Calculations on Ag₄Te₂Se (space group C2/m) with r²SCAN yield a wavelength (dip in reflectance) of 420 nm and a reflectance (dip in reflectance) of 34 %.

Calculations on Ca₅Mg₄In (space group P4/mmm) with r²SCAN yield a wavelength (dip in reflectance) of 390 nm and a reflectance (dip in reflectance) of 54 %.

With r²SCAN, we obtain for Sc3Ru2Ir (space group P4/mmm) a wavelength (dip in reflectance) of 460 nm and a reflectance (dip in reflectance) of 38 %.

Calculations on YScAgIn (space group F-43m) with r²SCAN yield a wavelength (dip in reflectance) of 440 nm and a reflectance (dip in reflectance) of 39 %.

With r²SCAN, we obtain for Fe₃Zn (space group Cmmm) a wavelength (dip in reflectance) of 420 nm and a reflectance (dip in reflectance) of 48 %.

With r²SCAN+rVV10, we obtain for La₃PS₂ (space group P3̄m1) a wavelength (dip in reflectance) of 640 nm and a reflectance (dip in reflectance) of 7 %.

With r²SCAN, we obtain for Sc₂AuAlC (space group P4/mmm) a wavelength (dip in reflectance) of 450 nm and a reflectance (dip in reflectance) of 43 %.

Calculations on Mg₄In₃Sn (space group Pmma) with r²SCAN yield a wavelength (dip in reflectance) of 570 nm and a reflectance (dip in reflectance) of 78 %.

Calculations on VFeRu₂ (space group Fm3̄m) with r²SCAN yield a wavelength (dip in reflectance) of 430 nm and a reflectance (dip in reflectance) of 63 %.

Calculations on MgNi4Sb (space group F-43m) with r²SCAN yield a wavelength (dip in reflectance) of 390 nm and a reflectance (dip in reflectance) of 47 %.

Calculations on BaGe₃ (space group I4/mmm) with r²SCAN yield a wavelength (dip in reflectance) of 440 nm and a reflectance (dip in reflectance) of 52 %.

With r²SCAN, we obtain for ScRe₂O₆ (space group P2₁/c) a wavelength (dip in reflectance) of 520 nm and a reflectance (dip in reflectance) of 11 %.

Calculations on BaCuSi2 (space group Pmmn) with r²SCAN yield a wavelength (dip in reflectance) of 670 nm and a reflectance (dip in reflectance) of 40 %.

With r²SCAN, we obtain for Sr₂PdAg₃Sn₄ (space group P4̄m2) a wavelength (dip in reflectance) of 490 nm and a reflectance (dip in reflectance) of 32 %.

With r²SCAN, we obtain for Sr₂Au₃Sn (space group Imm2) a wavelength (dip in reflectance) of 600 nm and a reflectance (dip in reflectance) of 47 %.

Calculations on YCu₄Au (space group F4̄3m) with r²SCAN yield a wavelength (dip in reflectance) of 670 nm and a reflectance (dip in reflectance) of 39 %.